First-principles data

1. otherwise H-saturated Si(001)(2×1) containing rebonded SB steps, reaction GeCl2(g) → GeCl2* (addition to dangling bonds; the Ge atom bridges the two sites) at the two atoms of the upper terrace's last dimer (bare Si and bare Si), 4.73 nm² surface cell: r²SCAN+rVV10 TS bond distance Ge-Si, shorter of the two bonds formed in the reaction 2.51 Å, distance between Ge and Si at the transition state, the longer of two bonds the reaction forms 3.22 Å, lower limit of the transition-state imaginary frequency 55 cm^-1
2. HCl adsorbed on α-quartz SiO2(10-10) with 7.6 vicinal silanols per nm², associative (non-dissociative) adsorption at 0.76 nm⁻²: rev-vdW-DF2//r²SCAN+rVV10 (remark: the same calculation in r2SCAN+rVV10 missed its lab check) adsorption energy E_ads (negative = exothermic) -0.37 eV
3. splitting of CH3NH* into CH3* and NH* on the Mo3Si(110) surface with silicon as the outermost layer: r²SCAN+rVV10//rev-vdW-DF2 (remark: the same calculation in rev-vdW-DF2 missed its lab check) reaction barrier measured from the adsorbed reactant 2.08 eV
4. dissociative (e,2e) reaction of gas-phase InFI leading to neutral InF and the I⁺ ion: r²SCAN-D4//ωB97X-D3(BJ) (remark: not checked against measurements) thermochemical reaction threshold ΔE(0 K) 11.33 eV